Calculated properties

crystal; symmetry; system; functional; remark; ²⁷Al isotropic hyperfine coupling constant [MHz]; axial part b of the aluminum-27 hyperfine interaction (A∥ = A_iso + 2b) [MHz]
wurtzite AlN; -; Cr atom occupying an Al lattice site (CrAl), charge -1, spin 2, about C3v symmetry, nucleus: Al with 4 N at 1.85 to 1.91 Å, 3.08 Å from the atom with the most spin, mean of 3 alike; HSE; the isotropic part lacks core polarization; 2.22; 0.67
θ-Al2O3; C2/m; defect pair of a Hf atom occupying an Al lattice site and a Hf atom occupying an Al lattice site (HfAl–HfAl), charge +1, spin 1/2, on the Al site with 6 O at a mean 1.93 Å and the Al site with 6 O at a mean 1.93 Å, about Cs symmetry, nucleus: Al with 4 O at 1.74 to 1.78 Å, 3.25 Å from the atom with the most spin, mean of 2 alike; r²SCAN on HSE06 geometries; the isotropic part lacks core polarization; 10.0; 0.53